DFT results

According to r²SCAN, SmF3 in Pnma has a vibrational free energy (50 K) of 48 meV/atom, a vibrational free energy (100 K) of 46 meV/atom, a vibrational free energy (200 K) of 34 meV/atom, a vibrational free energy (298 K) of 14 meV/atom, a vibrational free energy (600 K) of -90 meV/atom and a vibrational free energy (1000 K) of -284 meV/atom.